Computed values

borosilicate glass (Si30B8O72 model, Si:B = 15:4), reaction Si-O + NH3 → Si-NH2 + H-O of one molecule with one Si-O bond, at the saddle point for breaking a typical 1.61 Å bond between the Si under attack (4 O neighbors) and the leaving O (2 Si neighbors, bond angle 148°) / r²SCAN+rVV10 (remark: the glass is a bond-switching model) / imaginary frequency (rest of the glass fixed) 180 1/cm / r(Si_attacked–O_leaving) 2.56 Å / separation between the Si under attack and the incoming molecule's N 1.82 Å / d(N_molecule–H_transferred) 1.12 Å / O(leaving)–H(transferred) distance 1.42 Å
amorphous-phase GeS2, reaction Ge-S + HCl → Ge-Cl + H-S of one molecule with one Ge-S bond, at the saddle point for breaking a typical 2.22 Å bond between the Ge under attack (4 S neighbors) and the leaving S (2 Ge neighbors, bond angle 106°) / r²SCAN+rVV10 (remark: a learned potential made the glass) / imaginary frequency (rest of the glass fixed) 412 1/cm / r(Ge_attacked–S_leaving) 2.37 Å / separation between the Ge under attack and the incoming molecule's Cl 2.71 Å / d(Cl_molecule–H_transferred) 1.84 Å / S(leaving)–H(transferred) distance 1.44 Å
borophosphosilicate glass with a 3:2:14 molar ratio of boron to phosphorus to silicon (model composition Si28B6P4O75), reaction P-O + H2S → P-SH + H-O of one molecule with one P-O bond, at the saddle point for cleavage of one representative 1.59 Å bond between the attacked P, bound to 4 O, and the leaving O, bridging 1 P and 1 Si at 129° / r²SCAN+rVV10 (remark: the glass is a bond-switching model; other bonds change too; the highest of 2 saddles; a higher saddle may lie on the way) / imaginary frequency (rest of the glass fixed) 90 1/cm / r(P_attacked–O_leaving) 2.26 Å / separation between the P under attack and the incoming molecule's S 2.04 Å / d(S_molecule–H_transferred) 3.73 Å / O(leaving)–H(transferred) distance 1.60 Å
amorphous-phase La2O3, reaction La-O + NH3 → La-NH2 + H-O of one molecule with one La-O bond, at the TS, representative 2.36 Å La–O bond, attacked La with 6 O neighbours, leaving O with 4 La neighbours at 100°, 120°, 133° to the bond / r²SCAN+rVV10 (remark: a learned potential made the glass; other bonds change too; the attacked bond doesn't fully break; a higher saddle may lie on the way) / imaginary frequency (rest of the glass fixed) 733 1/cm / r(La_attacked–O_leaving) 2.58 Å / separation between the La under attack and the incoming molecule's N 2.90 Å / d(N_molecule–H_transferred) 1.31 Å / O(leaving)–H(transferred) distance 1.21 Å
silicon oxycarbide (amorphous, 9 at% C, 0 at% H, model formula Si42C10O64), reaction Si-C + HCl → Si-Cl + H-C of one molecule with one Si-C bond, at one 1.88 Å bond picked for a low product, with the attacked Si bonded to 3 O and 1 C, and the leaving C to 4 Si at angles of 108°, 110° and 128° to the bond, at the transition state / r²SCAN+rVV10 (remark: the glass is a bond-switching model; other bonds change too; the highest of 2 saddles) / imaginary frequency (rest of the glass fixed) 1060 1/cm / r(Si_attacked–C_leaving) 1.99 Å / separation between the Si under attack and the incoming molecule's Cl 2.74 Å / d(Cl_molecule–H_transferred) 1.68 Å / C(leaving)–H(transferred) distance 1.47 Å
amorphous InGaZnO4, reaction Zn-O + CH3OH → Zn-OCH3 + H-O of one molecule with one Zn-O bond, at one 1.99 Å bond picked as typical, with the attacked Zn bonded to 5 O, and the leaving O to 3 Zn and 1 Ga at angles of 101°, 105° and 132° to the bond, at the transition state / r²SCAN+rVV10 (remark: a learned potential made the glass; other bonds change too; a higher saddle may lie on the way) / imaginary frequency (rest of the glass fixed) 188 1/cm / r(Zn_attacked–O_leaving) 2.80 Å / separation between the Zn under attack and the incoming molecule's O 2.04 Å / d(O_molecule–H_transferred) 1.01 Å / O(leaving)–H(transferred) distance 1.55 Å
amorphous-phase ZnSnO3, reaction Zn-O + H2 → Zn-H + H-O of one molecule with one Zn-O bond, at the TS, representative 1.99 Å Zn–O bond, attacked Zn with 4 O neighbours, leaving O with 4 Zn neighbours at 90°, 109°, 113° to the bond / r²SCAN+rVV10 (remark: a learned potential made the glass; other bonds change too; reducing the cations instead may be far more favourable; a higher saddle may lie on the way) / imaginary frequency (rest of the glass fixed) 498 1/cm / r(Zn_attacked–O_leaving) 3.10 Å / Zn···H separation of the attacked centre and the guest molecule's attacking atom 1.77 Å / distance d(H–H) between the molecule's attacking atom and the atom being transferred 0.91 Å / O(leaving)–H(transferred) distance 1.33 Å